{"compound": "Ta2NiRh5", "space_group": "#55", "method": "r²SCAN", "mean E_vac for a set of vacancies [eV]": 2.40}
{"compound": "Ni2Cu3Ga8", "space_group": "#166", "method": "r²SCAN", "mean E_vac for a set of vacancies [eV]": 0.35}
{"compound": "Zr4TaAl3", "space_group": "I4/mcm", "method": "r²SCAN", "mean E_vac for a set of vacancies [eV]": 2.63}
{"compound": "VMo5", "space_group": "Cmmm", "method": "LDA", "mean E_vac for a set of vacancies [eV]": 3.39}
{"compound": "Y12Pd5In", "space_group": "#71", "method": "r²SCAN", "mean E_vac for a set of vacancies [eV]": 1.55}
{"compound": "Ba8Au5", "space_group": "#12", "method": "r²SCAN", "mean E_vac for a set of vacancies [eV]": 0.70}
{"compound": "TiTa2Fe8Al", "space_group": "#160", "method": "r²SCAN", "mean E_vac for a set of vacancies [eV]": 2.26}
{"compound": "HfZnAl", "space_group": "#74", "method": "r²SCAN", "mean E_vac for a set of vacancies [eV]": 2.07}
{"compound": "Zr2AlGe", "space_group": "#11", "method": "r²SCAN", "mean E_vac for a set of vacancies [eV]": 2.67}
{"compound": "Ni4Ga3Ge", "space_group": "R3", "method": "r²SCAN", "mean E_vac for a set of vacancies [eV]": 0.77}
{"compound": "Fe13Ge3", "space_group": "Pm-3m", "method": "r²SCAN", "mean E_vac for a set of vacancies [eV]": 0.92}
{"compound": "Cr3Si4", "space_group": "I4/mmm", "method": "r²SCAN", "mean E_vac for a set of vacancies [eV]": 1.77}
{"compound": "Nb4AlC3", "space_group": "#194", "method": "r²SCAN", "mean E_vac for a set of vacancies [eV]": 1.67}
{"compound": "GdNi2Al3", "space_group": "#191", "method": "r²SCAN", "mean E_vac for a set of vacancies [eV]": 1.57}
{"compound": "Li6Ni7", "space_group": "#166", "method": "r²SCAN", "mean E_vac for a set of vacancies [eV]": 1.12}
{"compound": "Pd8Ge3", "space_group": "#147", "method": "r²SCAN", "mean E_vac for a set of vacancies [eV]": 0.71}